Computed values

| Crystal | Space group | Functional | Result |
|---|---|---|---|
| IrAu2Zn8 | Immm, orthorhombic | r2SCAN | bare Drude plasma energy 5.57 eV; minimum unscreened ħω_p over polarizations 4.11 eV; lowest-energy plasmon 12.92 eV; Q_LSP (−ε′/ε″) at 633 nm 0.51; absorptance averaged over the solar spectrum in the opaque limit 33 %; luminous transmittance of a 10 nm thick film 26 % |
| RbTlIrF6 | P-31c, trigonal | r2SCAN | V/N 17.8 Å³/atom |
| ordered MnI0.5Br0.5Cl | R3m, rhombohedral | r2SCAN+U+rVV10 shifted to the HSE06 gap | real part of the refractive index at 589 nm with the electric field perpendicular to c 2.04; refractive index for 589 nm light polarised parallel to the c-axis 1.97 |
| CaMoSbO6 | C2/c, monoclinic | r2SCAN+U | E_f -2.21 eV/atom |